formula, space group, case, method, remark, energy of formation [eV]
MnS, R-3m, "neutral S vacancy, 28-atom cell, Mn-rich", RPBE, doubtful: it includes the strain energy of another functional's geometry, 1.29
Sn₂GeSiO₈, No. 65, "neutral H interstitial defect, 24-atom cell, μ_i = μ_i(pure element)", AM05, doubtful: it includes the strain energy of another functional's geometry, 0.71
Cu₂InGaO₄, No. 187, "neutral Ga on the Cu site (site 1 of 3), 48-atom cell, μ_i = μ_i(pure element)", DFT (PBE), -, -0.13
In₂Ga₂S₂TeSe, No. 157, "neutral Te on the In site (next to 1 In, 2 Se and 1 Te), 24-atom cell, μ_i = μ_i(pure element)", PBE+D3(BJ), -, 1.99
CuGaI₄, No. 82, "neutral Cu vacancy, 30-atom cell, μ_i = μ_i(pure element)", DFT (PBEsol), -, 0.67
RuO₂, No. 136, "neutral Ru vacancy, 24-atom supercell, Ru-rich conditions", PET-OMat-S (machine-learned potential), -, 2.80
InAlP₂, No. 156, "neutral Al vacancy (site 1 of 2), 32-atom cell, μ_i = μ_i(pure element)", DFT (PBE), doubtful, 4.58
Cu3Au-type La₃In, -, "neutral In vacancy, 32-atom supercell, In-rich conditions", DFT-LDA, doubtful: it includes the strain energy of another functional's geometry, 2.95
LiYS₂, No. 166, "neutral Li vacancy, 28-atom cell, μ_i = μ_i(pure element)", r2SCAN meta-GGA, doubtful: it includes the strain energy of another functional's geometry, 3.87
Mg, No. 225, "neutral O interstitial defect, 27-atom cell, μ_i = μ_i(pure element)", LAK, doubtful: it includes the strain energy of another functional's geometry, -4.17
InGaAl₂O₆, No. 146, "neutral Al on the In site, 40-atom cell, μ_i = μ_i(pure element)", DFT (PBE), doubtful: it includes the strain energy of another functional's geometry, -3.65
ZrTaIr2Si2, Pmn21, "neutral Zr vacancy, 24-atom cell, from the pure elements", DFT (PBE), -, 3.99
CaMgO₄, No. 14, "neutral Ca on the Mg site, 24-atom cell, μ_i = μ_i(pure element)", AM05, doubtful: it includes the strain energy of another functional's geometry, -0.42
CsTiF3, Pm-3m, "neutral Ti vacancy, 40-atom cell, from the pure elements", DFT (PBEsol), -, -1.70
Zr2CN, P4/mmm, "neutral N interstitial, 32-atom cell, from the pure elements", DFT (PBE), -, 2.89
Ti₂MoSi₆, No. 21, "neutral Mo vacancy, 36-atom cell, μ_i = μ_i(pure element)", r2SCAN+rVV10, -, 4.24
Ta₃Nb₂C₅, No. 12, "neutral Nb vacancy, 30-atom cell, μ_i = μ_i(pure element)", r2SCAN meta-GGA, doubtful: it includes the strain energy of another functional's geometry, 3.31
ScNi₂Si₂, No. 139, "neutral Si on the Ni site, 25-atom cell, μ_i = μ_i(pure element)", DFT (PBE), -, 1.16
ScInAlN₃, No. 156, "neutral In on the Al site, 24-atom cell, μ_i = μ_i(pure element)", DFT (PBE), doubtful: it includes the strain energy of another functional's geometry, 3.96
GaAl2N3, Cmc21, "neutral Al-on-Ga antisite, 48-atom cell, from the pure elements", r2SCAN meta-GGA, -, -1.97
HfSiC₂, No. 156, "neutral Si vacancy (site 1 of 3), 36-atom cell, μ_i = μ_i(pure element)", r2SCAN meta-GGA, -, 6.69
NbP, No. 109, "neutral P vacancy, 36-atom supercell, Nb-rich conditions", DFT (PBE), doubtful, 1.93
MnGa₄, No. 229, "neutral Mn vacancy, 30-atom supercell, Mn-rich conditions", DFT (PBE), -, 2.27
Ge₅Si₃, No. 160, "neutral interstitial Si, 32-atom supercell, Si-rich conditions", DFT (PBEsol), doubtful, 3.07
Ba3ZrSn2O9, P4/mmm, "neutral Li interstitial, 30-atom cell, from the pure elements", PET-OMAD-S (machine-learned potential), -, 0.43
SrTiO₃, No. 194, "neutral O vacancy (6-fold site), 30-atom cell, μ_i = μ_i(pure element)", r2SCAN meta-GGA, doubtful: it includes the strain energy of another functional's geometry, 5.52
WMoSe4, P-6m2, "neutral Mo-on-W antisite, under +0.75% of biaxial strain in the (0001) plane, 24-atom cell, from the pure elements", r2SCAN+rVV10, doubtful: it includes the strain energy of another functional's geometry, -0.46
NiGa₂S₄, -, "neutral Ni vacancy in a sheet, 28-atom cell, μ_i = μ_i(pure element)", r2SCAN meta-GGA, -, 2.61
Cd₃ZnS₄, No. 215, "neutral S vacancy, 32-atom cell, μ_i = μ_i(pure element)", PET-OMat-S (machine-learned potential), -, 2.46
gamma-In₂Se₃, -, "neutral Se vacancy (site 1 of 3), 30-atom supercell, Se-rich conditions", DFT (PBEsol), doubtful, 1.45
HfWC, P3m1, "neutral O interstitial, 27-atom cell, from the pure elements", r2SCAN meta-GGA, -, -2.61
TaMoS₂Se₂, No. 156, "neutral Ta vacancy, 24-atom cell, μ_i = μ_i(pure element)", PET-OMAD-S (machine-learned potential), doubtful: it includes the strain energy of another functional's geometry, 4.66